* Li$_{2}$InGaS$_{4}$ [I$\bar{4}$, No. 82], substitutional Ge on the In site, 1 in 4: HSE06 (remark: doubtful: it includes the strain energy of another functional's geometry) substitution energy 2.1 eV
* Hf$_{2}$Al$_{2}$Si$_{2}$C$_{5}$ [R3m, No. 160], substitutional Pb on the Al site (3-fold site), 1 in 8: r²SCAN substitution energy 5.7 eV
* calcium stannate (CaSnO$_{3}$) [R$\bar{3}$, No. 148], substitutional Bi on the Ca site, 1 in 8: r²SCAN substitution energy 6.9 eV
* TaPt9Cu2 [P4/mmm], Mo substituting for Ta, 1 in 4: HSE06 substitution energy 2.4 eV
* orthorhombic platinum silicide, substitutional Re on the Pt site, 1 in 16: optB86b-vdW (remark: doubtful: it includes the strain energy of another functional's geometry) substitution energy 0.7 eV
* Nb$_{5}$Te$_{4}$ [I4/m, No. 87], substitutional Rh on the Nb site (12-fold site), 1 in 15: r²SCAN (remark: doubtful: the cells may differ in a second way, such as a distortion that only some of them made, so their differences needn't come from the stated change) substitution energy -0.7 eV
* MgCdSe2 [Pmc21], In substituting for Cd, 1 in 8: r2SCAN+rVV10 (remark: doubtful: it includes the strain energy of another functional's geometry) substitution energy 1.2 eV
* stannite Cu2ZnGeS4 [I-42m], C substituting for Zn, 1 in 5: PBEsol substitution energy 5.8 eV
* diplatinum silicide (Pt$_{2}$Si) [P31m, No. 157], substitutional Sb on the Pt site (11-fold site), 1 in 18: PET-OMat-S (machine-learned potential) substitution energy 1.8 eV
* pentatungsten trisilicide (W$_{5}$Si$_{3}$) [C2/c, No. 15], substitutional In on the W site (6-fold site), 1 in 20: r2SCAN+SOC (remark: doubtful: it includes the strain energy of another functional's geometry) substitution energy 3.1 eV
* In$_{4}$Ga$_{3}$AlSb$_{8}$ [Cm, No. 8], substitutional Sn on the Ga site (site 2 of 3), 1 in 6: r²SCAN (remark: doubtful) substitution energy 0.7 eV
* Sc4Pt3Ga [R-3m], In substituting for Ga, 1 in 4: PET-OMat-S (machine-learned potential) substitution energy 0.5 eV